Simulation summary

Formula; Case; Functional; Remark; Result
amorphous InGaZnO_x (In/Ga/Zn molar ratio 2/3/1); "O atom (bonded to 1 In and 2 Ga; 3.51 Å from the defect) at interstitial H (charge +1; as a hydroxyl; nearest metals Ga at 2.3 Å, Ga at 2.5 Å, Ga at 2.5 Å, Ga at 2.9 Å and Zn at 3.0 Å)"; r2SCAN; "not checked against measurements; a learned potential made the glass; includes a lasting rearrangement of the glass; without the cell's charged background, about 0.2 eV higher per unit of positive charge; with the core hole its sign may differ"; "initial-state chemical shift of the O 1s binding energy from its mean in the defect-free film 0.56 eV; O 1s binding energy shift without final-state effects, relative to the same atom in the absence of the defect 0.36 eV"
a-InGaO (In:Ga = 1:1); "O atom (bonded to 3 In and 1 Ga; 2.85 Å from the defect) at an O vacancy with one H 3.2 Å away (charge -1; as H on metal; the missing O was bonded to 1 In and 2 Ga; the metals nearest to the vacant site are In at 1.7 Å, Ga at 1.7 Å, Ga at 2.2 Å, Ga at 2.6 Å and Ga at 3.5 Å)"; r2SCAN; "not checked against measurements; a learned potential made the glass; metals trap two of the electrons, and in HSE06 such forms are almost never as stable as charge +1; includes a lasting rearrangement of the glass; without the cell's charged background, about 0.2 eV higher per unit of positive charge; with the core hole its sign may differ"; "initial-state chemical shift of the O 1s binding energy from its mean in the defect-free film 0.42 eV; O 1s binding energy shift without final-state effects, relative to the same atom in the absence of the defect 0.03 eV"
amorphous InGaZnO_x (In/Ga/Zn molar ratio 5/1/3); "O atom (bonded to 1 In, 1 Ga and 2 Zn; 3.16 Å from the defect) at an O vacancy holding one H (charge -1; as H on metal; the missing O was bonded to 2 In and 2 Zn; nearest metals Zn at 1.7 Å, Zn at 2.0 Å, In at 2.3 Å, In at 2.4 Å and Ga at 3.5 Å)"; r2SCAN; "not checked against measurements; a learned potential made the glass; it may ionize in a larger cell; metals trap two of the electrons, and in HSE06 such forms are almost never as stable as charge +1; without the cell's charged background, about 0.2 eV higher per unit of positive charge; with the core hole its sign may differ"; "initial-state chemical shift of the O 1s binding energy from its mean in the defect-free film 0.72 eV; O 1s binding energy shift without final-state effects, relative to the same atom in the absence of the defect 0.10 eV"
non-crystalline InGaZnO4 formed by cooling at 3 kelvin per picosecond; interstitial H (charge +1); r2SCAN; "not checked against measurements; a learned potential made the glass; without the cell's charged background, about 0.2 eV higher per unit of positive charge; with the core hole its sign may differ; some sites include a lasting rearrangement of the glass"; "initial-state O 1s core-electron binding energy shift (ΔCEBE) from the same atoms in the defect-free host, averaged over non-hydroxyl O within 4 Å of the defect, mean of 33 sites sampled 0.07 eV; ΔBE(O 1s) (initial state, with defect minus without for the same atoms, mean over non-OH O at r ≤ 4 Å from the defect, min over 33 sites) -0.07 eV; ΔBE(O 1s) (initial state, with defect minus without for the same atoms, mean over non-OH O at r ≤ 4 Å from the defect, max over 33 sites) 0.21 eV"
amorphous Ga-Zn oxide (Ga:Zn = 1:5); "O atom (bonded to 2 Ga and 1 Zn; 2.99 Å from the defect) at interstitial H (charge -1; as a hydroxyl; nearest metals Zn at 2.5 Å, Zn at 2.5 Å, Zn at 3.3 Å, Zn at 3.4 Å and Zn at 3.6 Å)"; r2SCAN; "not checked against measurements; a learned potential made the glass; it may ionize in a larger cell; metals trap two of the electrons, and in HSE06 such forms are almost never as stable as charge +1; without the cell's charged background, about 0.2 eV higher per unit of positive charge; with the core hole its sign may differ"; "initial-state chemical shift of the O 1s binding energy from its mean in the defect-free film 0.12 eV; O 1s binding energy shift without final-state effects, relative to the same atom in the absence of the defect 0.10 eV"
a-GaZnO (Ga:Zn = 2:1); "O atom (neighbours Ga at 1.82 Å (which has 4 O), Ga at 1.82 Å (4 O), Zn at 2.39 Å (5 O); 2.96 Å from the defect) at interstitial H (charge -1; as H on metal; nearest metals Ga at 1.5 Å, Ga at 2.5 Å, Ga at 2.8 Å, Ga at 3.0 Å and Ga at 3.1 Å)"; r2SCAN; "not checked against measurements; a learned potential made the glass; usually not the lowest form at this charge; without the cell's charged background, about 0.2 eV higher per unit of positive charge; with the core hole its sign may differ"; "initial-state chemical shift of the O 1s binding energy from its mean in the defect-free film -0.54 eV; O 1s binding energy shift without final-state effects, relative to the same atom in the absence of the defect 0.22 eV"
amorphous In-Ga-Zn oxide (In:Ga:Zn = 4:1:1); "O atom (bonded to 4 In; 2.80 Å from the defect) at an O vacancy (charge 0; the missing O was bonded to 4 In; nearest metals In at 1.8 Å, In at 2.0 Å, In at 2.4 Å, In at 2.7 Å and In at 3.6 Å)"; r2SCAN; "not checked against measurements; a learned potential made the glass; it may ionize in a larger cell; with the core hole its sign may differ"; "initial-state chemical shift of the O 1s binding energy from its mean in the defect-free film -0.34 eV; O 1s binding energy shift without final-state effects, relative to the same atom in the absence of the defect 0.13 eV"
amorphous InGaZnO_x (In/Ga/Zn molar ratio 1/4/1); "O atom (bonded to 3 Ga; 3.11 Å from the defect) at interstitial H (charge +1; as a hydroxyl; nearest metals Ga at 2.2 Å, Zn at 2.4 Å, Ga at 2.7 Å, In at 2.8 Å and In at 2.9 Å)"; r2SCAN; "not checked against measurements; a learned potential made the glass; without the cell's charged background, about 0.2 eV higher per unit of positive charge; with the core hole its sign may differ"; "initial-state chemical shift of the O 1s binding energy from its mean in the defect-free film 0.78 eV; O 1s binding energy shift without final-state effects, relative to the same atom in the absence of the defect 0.15 eV"
amorphous InGaZnO_x (In/Ga/Zn molar ratio 2/1/3); "O atom (bonded to 1 In, 1 Ga and 2 Zn; 2.72 Å from the defect) at an O vacancy (charge +2; the missing O was bonded to 3 In and 1 Zn; nearest metals In at 2.2 Å, Zn at 2.4 Å, In at 2.4 Å, In at 2.5 Å and Zn at 2.8 Å)"; r2SCAN; "not checked against measurements; a learned potential made the glass; without the cell's charged background, about 0.2 eV higher per unit of positive charge; with the core hole its sign may differ"; "initial-state chemical shift of the O 1s binding energy from its mean in the defect-free film 0.85 eV; O 1s binding energy shift without final-state effects, relative to the same atom in the absence of the defect 0.41 eV"
a-InGaO (In:Ga = 1:5); "O atom (bonded to 3 Ga; 3.67 Å from the defect) at an O vacancy (charge +2; the missing O was bonded to 3 Ga; nearest metals Ga at 2.0 Å, Ga at 2.0 Å, Ga at 2.3 Å, Ga at 2.8 Å and Ga at 3.0 Å)"; r2SCAN; "not checked against measurements; a learned potential made the glass; without the cell's charged background, about 0.2 eV higher per unit of positive charge; with the core hole its sign may differ"; "initial-state chemical shift of the O 1s binding energy from its mean in the defect-free film -0.32 eV; O 1s binding energy shift without final-state effects, relative to the same atom in the absence of the defect 0.23 eV"